Computed values

Compound  Space group  System  Functional  Remark  Result
wurtzite GaN  P63mc  S on N's site next to interstitial H, charge 0, Cs symmetry, local vibrational mode: the 2nd highest of 3  PBEsol at r2SCAN's lattice  -  harmonic wavenumber 1307 cm⁻¹
gas-phase reaction MoCl3(OH)2 → MoCl3(OH) + OH  -  -  a collision-limit estimate on ωB97M(2)//PBE0-D3(BJ)  not checked against measurements  log10 k∞ (s⁻¹), upper bound, 200 °C -13.2; log10 k∞ (s⁻¹), upper bound, 300 °C -7.7; log10 k∞ (s⁻¹), upper bound, 400 °C -3.8
As_Si defect in the topmost plane of the Si-terminated (011) surface of IrSi  -  axes b < a < c  rev-vdW-DF2  this method missed its lab check on pure metals; reference state: a whole plane shifted sideways, so it may depend on the slab's size  segregation energy E_seg with respect to the same type of site at a depth of 4.5 Å (negative if this site is favoured) -0.90 eV
the aqueous oxidation of the Si-H bond of Si(OSiH3)3-H (a cluster model of silicon's native oxide) by peracetic acid  -  3 further explicit waters, etchant at 1 mol/L, multistep oxidation  ωB97M-V/C-PCM//B3LYP-D4  this method missed its lab check  G_rel of the reactant complex (RC) at 25 °C, with the infinitely separated reactants set to zero 35.2 kJ/mol; free energy of the adduct intermediate relative to the isolated reactants at 25 °C 86.4 kJ/mol; relative Gibbs energy of TS2 at 25 °C (forming H-O, breaking Si-H and O-O, transferring H, separated reactants = 0) 121.6 kJ/mol; relative free energy of the product complex (PC) at 25 °C, with the sum of the isolated reactants set to zero -423.6 kJ/mol